{"formula": "orthorhombic Cs₄PF", "sg": "#31", "xc": "WC", "remark": "doubtful", "electronic density of states near the Fermi level (within about 0.4 eV) [states/eV per atom]": 0.172}
{"formula": "hexagonal niobium diselenide (NbSe₂)", "sg": "#194", "case": "two-dimensional crystal, 2-layer stack", "xc": "PBE+D3(BJ)", "cleavage energy E_cl [J/m^2]": 0.67}